First-principles data

Task: estimate the r2SCAN with HSE06 band edges result for gold substituting for gallium in GaAl₃P₄ (gallium aluminum phosphide) (P4̄3m, #215) (chemically ordered alloy).
Answer: zero phonon line (electron capture at charge 0) 1.30 eV, relaxation energy (electron capture at charge 0) 0.17 eV, mean phonon energy (electron capture at charge 0) 40 meV, lower bound on the Huang Rhys factor (electron capture at charge 0) 4.2, classical barrier to nonradiative capture (electron capture at charge 0) 1.94 eV and emission width at 300 K (electron capture at charge 0) 0.24 eV

Q: What does r2SCAN with HSE06 band edges + a polaron self-interaction correction give for niobium substituting for barium in tetragonal TiBaO₃ (P4mm, #99) (remark: the perfect host is probably unstable at 0 K)?
A: The zero phonon line (hole capture at charge +2) is 2.44 eV, the relaxation energy (hole capture at charge +2) is 0.86 eV, the mean phonon energy (hole capture at charge +2) is 67 meV, the lower bound on the Huang Rhys factor (hole capture at charge +2) is 12.7, the classical barrier to nonradiative capture (hole capture at charge +2) is 0.73 eV and the emission width at 300 K (hole capture at charge +2) is 0.61 eV.

Q: What does DD-RSH-CAM give for lithium substituting for silicon in Si₂CN₄ (Aea2, #41)?
A: The zero phonon line (electron capture at charge -2) is 3.90 eV, the relaxation energy (electron capture at charge -2) is 0.82 eV, the mean phonon energy (electron capture at charge -2) is 115 meV, the lower bound on the Huang Rhys factor (electron capture at charge -2) is 7.1, the classical barrier to nonradiative capture (electron capture at charge -2) is 2.92 eV and the emission peak if radiative (electron capture at charge -2) is 3.09 eV.

Q: What does HSE06 give for Sn on Se's site in MgZnSe2 (P-4m2) (an ordered alloy)?
A: The zero phonon line (electron capture at charge +1) is 1.62 eV, the relaxation energy (electron capture at charge +1) is 0.61 eV, the mean phonon energy (electron capture at charge +1) is 22 meV, the lower bound on the Huang Rhys factor (electron capture at charge +1) is 27.7, the classical barrier to nonradiative capture (electron capture at charge +1) is 0.42 eV and the emission peak if radiative (electron capture at charge +1) is 1.01 eV.

Q: What does r2SCAN with HSE06 band edges + a polaron self-interaction correction give for Li on Al's site in rhombohedral LaAlO3 (R-3c) (remark: a charge may not be stable)?
A: The zero phonon line (electron capture at charge -1) is 4.43 eV, the relaxation energy (electron capture at charge -1) is 1.16 eV, the mean phonon energy (electron capture at charge -1) is 58 meV, the lower bound on the Huang Rhys factor (electron capture at charge -1) is 19.8, the classical barrier to nonradiative capture (electron capture at charge -1) is 2.32 eV and the emission width at 300 K (electron capture at charge -1) is 0.68 eV.

Task: estimate the r2SCAN+rVV10 with HSE06 band edges result for niobium substituting for aluminum in In₃AlAs₄ (indium aluminum arsenide) (P4̄3m, #215) (chemically ordered alloy).
Answer: zero phonon line (hole capture at charge 0) 0.57 eV, relaxation energy (hole capture at charge 0) 0.12 eV and emission width at 300 K (hole capture at charge 0) 0.18 eV

Q: What does r2SCAN with HSE06 band edges + a polaron self-interaction correction give for strontium substituting for hafnium in HfZrO₄ (hafnium zirconium oxide) (P1̄, #2) (chemically ordered alloy) (remark: a charge may not be stable)?
A: The zero phonon line (electron capture at charge -1) is 4.08 eV, the relaxation energy (electron capture at charge -1) is 1.32 eV, the mean phonon energy (electron capture at charge -1) is 65 meV, the lower bound on the Huang Rhys factor (electron capture at charge -1) is 20.4, the classical barrier to nonradiative capture (electron capture at charge -1) is 1.43 eV and the emission width at 300 K (electron capture at charge -1) is 0.75 eV.

Task: estimate the r2SCAN with HSE06 band edges result for carbon substituting for selenium in Zn₄SeS₃ (P4̄3m, #215) (chemically ordered alloy).
Answer: zero phonon line (hole capture at charge -2) 1.79 eV, relaxation energy (hole capture at charge -2) 0.50 eV, mean phonon energy (hole capture at charge -2) 31 meV, lower bound on the Huang Rhys factor (hole capture at charge -2) 15.9, classical barrier to nonradiative capture (hole capture at charge -2) 0.84 eV and emission width at 300 K (hole capture at charge -2) 0.40 eV

Q: What does DD-RSH-CAM give for palladium substituting for cadmium in Mg₃CdTe₄ (magnesium cadmium telluride) (P4̄3m, #215) (chemically ordered alloy)?
A: The zero phonon line (electron capture at charge 0) is 1.97 eV, the relaxation energy (electron capture at charge 0) is 0.28 eV, the mean phonon energy (electron capture at charge 0) is 25 meV, the lower bound on the Huang Rhys factor (electron capture at charge 0) is 11.0, the classical barrier to nonradiative capture (electron capture at charge 0) is 2.57 eV and the emission peak if radiative (electron capture at charge 0) is 1.69 eV.

Task: estimate the DD-RSH-CAM result for cerium substituting for boron in Al₇BN₈ (Cm, #8) (chemically ordered alloy) (remark: not checked against measurements).
Answer: zero phonon line (electron capture at charge +1) 3.12 eV, relaxation energy (electron capture at charge +1) 0.92 eV, mean phonon energy (electron capture at charge +1) 89 meV, lower bound on the Huang Rhys factor (electron capture at charge +1) 10.4, classical barrier to nonradiative capture (electron capture at charge +1) 1.31 eV and emission peak if radiative (electron capture at charge +1) 2.20 eV

Q: What does r2SCAN+rVV10 with HSE06 band edges give for fluorine substituting for tellurium in 2H-MoTe₂ (remark: this method missed its lab check on levels)?
A: The zero phonon line (hole capture at charge 0) is 0.79 eV, the relaxation energy (hole capture at charge 0) is 0.38 eV, the mean phonon energy (hole capture at charge 0) is 15 meV, the lower bound on the Huang Rhys factor (hole capture at charge 0) is 25.7, the classical barrier to nonradiative capture (hole capture at charge 0) is 0.11 eV and the emission width at 300 K (hole capture at charge 0) is 0.33 eV.

Q: What does r2SCAN with HSE06 band edges give for calcium substituting for gallium in Ga₃AlP₄ (gallium aluminum phosphide) (P4̄3m, #215) (chemically ordered alloy) (remark: this method missed its lab check on levels)?
A: The zero phonon line (electron capture at charge 0) is 1.91 eV, the relaxation energy (electron capture at charge 0) is 0.21 eV, the mean phonon energy (electron capture at charge 0) is 28 meV, the lower bound on the Huang Rhys factor (electron capture at charge 0) is 7.6, the classical barrier to nonradiative capture (electron capture at charge 0) is 3.38 eV and the emission width at 300 K (electron capture at charge 0) is 0.26 eV.